DFT results

amorphous HfO2 with 6.7 OH/nm², reaction [CH3S]* + HfCl4 → Cl* + [CH3S]HfCl3 at a full inhibitor layer of methanethiol (bound by MeSH + OH* → CH3S* + H2O; 3.3 per nm²), less one molecule per cell,, at a gas pressure of 10 Pa, in a 1.19 nm² simulation cell by transition-state theory on r2SCAN+rVV10 (remark: not checked against measurements; in the adsorbed product the ligand only bridges to the surface; one patch of a glass that a learned potential made; with estimated vibrations) -> Arrhenius activation energy of desorption of the gaseous product (250 °C) 1.58 eV, log10 of the prefactor of desorption of the gaseous product in s⁻¹ (250 °C) 19.2, log10 of the rate constant of desorption of the gaseous product in s⁻¹ (250 °C) 3.9